At the r²SCAN+rVV10 level, monoclinic Rb$_{2}$UPu$_{2}$Se$_{6}$ (C2/m) shows a local magnetic moment on U of 2.03 Bohr magnetons and a local magnetic moment on Pu of 4.82 Bohr magnetons. At the r²SCAN+rVV10 level, cubic V$_{4}$SbTe$_{8}$ (F$\bar{4}$3m) shows a local magnetic moment on V of 2.05 Bohr magnetons and a local magnetic moment on Sb of 0.05 Bohr magnetons. According to r²SCAN, tetragonal Mn$_{2}$NiPt$_{9}$ (P4/mmm) has a local magnetic moment on Mn of 4.07 Bohr magnetons and a local magnetic moment on Ni of 1.01 Bohr magnetons. According to r²SCAN, orthorhombic VMnCoPt (Pmmm) has a local magnetic moment on V of -1.88 Bohr magnetons, a local magnetic moment on Mn of 3.45 Bohr magnetons, a local magnetic moment on Co of 1.55 Bohr magnetons and a local magnetic moment on Pt of 0.05 Bohr magnetons. At the r²SCAN+U level, NaCeP2O7 (Pnma) shows a local magnetic moment on Ce of 0.95 Bohr magnetons. At the r²SCAN+rVV10 level, rhombohedral Mn$_{3}$VSe$_{8}$ (R$\bar{3}$m) shows a local magnetic moment on Mn of 3.31 Bohr magnetons and a local magnetic moment on V of 1.45 Bohr magnetons. According to r²SCAN+U, monoclinic BaCuBe$_{2}$F$_{8}$ (C2/m) has a local magnetic moment on Cu of 0.83 Bohr magnetons. At the r²SCAN+U level, Ra2MnCmO6 (Fm-3m) shows a local magnetic moment on Mn of 2.90 Bohr magnetons, a site-projected magnetic moment of curium of 5.73 Bohr magnetons and a local magnetic moment on O of -0.10 Bohr magnetons. According to r²SCAN+U, orthorhombic Cs$_{4}$PuCl$_{6}$ (Cmce) has a local magnetic moment on Pu of 5.50 Bohr magnetons. According to r²SCAN+U, triclinic CuNi$_{9}$O$_{10}$ (P$\bar{1}$) has a local magnetic moment on Cu of -0.62 Bohr magnetons. According to r²SCAN, orthorhombic ScVCo (Imma) has a local magnetic moment on Sc of 0.08 Bohr magnetons, a local magnetic moment on V of 0.61 Bohr magnetons and a local magnetic moment on Co of -0.41 Bohr magnetons. According to r²SCAN, hexagonal SrNiAs (P6$_{3}$/mmc) has a local magnetic moment on Ni of 0.19 Bohr magnetons. At the r²SCAN level, orthorhombic LiNb$_{2}$O$_{4}$ (Pnnm) shows a local magnetic moment on Nb of 0.04 Bohr magnetons. According to r²SCAN+U+rVV10, tetragonal KAgCoBr$_{4}$ (I$\bar{4}$) has a local magnetic moment on Co of 2.62 Bohr magnetons and a local magnetic moment on Br of 0.04 Bohr magnetons. According to r²SCAN, tetragonal Ni$_{15}$PtZn$_{4}$ (P4/mmm) has a local magnetic moment on Pt of 0.36 Bohr magnetons. At the r²SCAN+U level, K2GaPuBr6 (P21/c) shows a local magnetic moment on Pu of 4.81 Bohr magnetons.